Formula, System, Functional, Remark, Distance between Si and its 4 nearest As neighbours [Å], Radial force constant k_r between Si and each of its 4 nearest As neighbours [eV/Å²], Distance between Si and its 6 nearest Ga neighbours [Å], Radial force constant k_r between Si and each of its 6 nearest Ga neighbours [eV/Å²]
ZB GaAs, "silicon at an interstitial site (Si_{i}), q = +2", DFT-PBEsol, "from a small supercell, whose images affect the defect strongly", 2.51, 3.3, 2.96, 1.9